Q: What does GFN1-xTB (tight binding) give for trigonal Al2GaP3 in No. 156 (under uniaxial strain of -2.4% in the [0001] direction)?
A: The volume per atom is 21 Å³ per atom.

Q: What does DFT (PBEsol) give for orthorhombic Be3HgS2Se2 in No. 35?
A: The volume per atom is 18 Å³ per atom.